Computed values

Fe2CoNiB2 in Fmm2, (110) surface, 7.1 Å film by PBE -> net spin moment 0.93 μB per atom
CaPd2Ge2 in I4/mmm, (100) surface, 8.7 Å film by LDA -> WF 4.34 eV
CoFe3, (010)-oriented film, thickness ≈ 8 Å, indexed as {110} in the underlying cubic cell, Cu substituted for the outermost Co by r2SCAN -> density of states within about 0.2 eV of the Fermi energy 0.637 states/eV per atom, degree of spin polarisation around EF -56.40 %, maximum site-projected spin moment 3.009 Bohr magnetons
fcc Fe in Fm-3m by PBE -> lattice constant a 3.479 Å, calculated density 8.809 g/cc, average nearest-neighbor distance 2.460 Å, min. internuclear distance 2.460 Å; vs experiment: a = 3.656 Å (γ, fcc, high-temperature phase, above 908 C), density = 7.65 g/cm³ (γ, fcc, high-temperature phase)
Ga2TaScAs2(1 1 0) surface in F222, t_film = 6.6 Å by PBEsol -> density of states within about 0.2 eV of the Fermi energy 0.369 states/eV per atom
niobium gallium carbide (Nb2GaC) in P6_3/mmc, (10-10)-oriented surface, t_film = 10.7 Å by LDA -> surface energy per unit area 3.17 J/m^2
FeGa in Pm-3m, (110) surface, 6.1 Å film by PET-OMat-S (machine-learned potential) -> surface energy per unit area 1.09 J/m^2
rock-salt lithium chloride(1 1 0) surface, t_film = 3.6 Å by LAK -> E_vac − E_CBM 1.59 eV
AlInScN3(11-20) surface in P3m1, t_film = 7.8 Å by SevenNet-0 (machine-learned potential) -> surface energy per unit area 1.57 J/m^2
ordered AlSe0.5S0.5 in R3m, two-dimensional structure, layer count 1 by PBE+D3(BJ) -> formation enthalpy -0.73 eV atom⁻¹
alpha-LiFeO2-type lithium indate(0 0 1) surface, t_film = 7.0 Å by HSE06@PBE -> calculated min. direct gap 3.061 eV
ordered CdI1.5Cl0.5 in R-3m, two-dimensional structure, N = 3 layers by r2SCAN+D3(BJ) -> average nearest-neighbor distance 2.871 Å, distance between the outermost atomic planes 17.23 Å, average layer-to-layer distance 6.843 Å
Cu4Pt in R-3m by MEAM (force field) -> cell volume per atom 12.7 A^3/atom
SnMgI5Br, two-dimensional structure by LDA -> calculated bandgap 0.97 eV
In6SbAs2P3(10-10) surface in P31m, t_film = 19.5 Å by PBE -> VBM depth below vacuum 4.79 eV
BaSeS in Cc by PET-OMat-S (machine-learned potential) -> lowest zone-center optical phonon frequency (negative if imaginary) 49.01 1/cm
cubic perovskite BZO, rubidium incorporated on the barium sublattice, 1/8 substitution by RPBE (remark: doubtful: it includes the strain energy of another functional's geometry) -> substitutional energy 4.25 eV
MnP-type nickel monosilicide(0 0 1) surface in Pnma, t_film = 14.1 Å by PET-OMat-S (machine-learned potential) -> surface energy per unit area 1.81 J/m^2
GeSi2N4 in P2_1/m, neutral silicon vacancy (site 2 of 2), 28-atom supercell by HSE06 (remark: doubtful) -> total spin moment ms of the cell 4 Bohr magnetons
ordered WS1.5Se0.5 in P-3m1, bromine incorporated on the selenium sublattice, 1/6 substitution by LDA (remark: doubtful: it includes the strain energy of another functional's geometry) -> substitutional energy 0.87 eV
Al4As3Sb in Cm by LAK (remark: doubtful: it includes the strain energy of another functional's geometry) -> formation enthalpy -0.47 eV atom⁻¹
FeZr2(1 0 1) surface in I4/mcm, t_film = 8.3 Å by PET-OMat-S (machine-learned potential) -> surface energy per unit area 1.61 J/m^2
AlGaInAs3 in P3m1 by HSE06 -> calculated max. energy gap near EF 0.767 eV, calculated ε(lowest unoccupied) − ε(highest occupied) 0.767 eV
MgCd2Zn3O6, (10-10) film, about 10 Å thick ({11-20} on the underlying hexagonal axes) by LDA -> VBM depth below vacuum 6.20 eV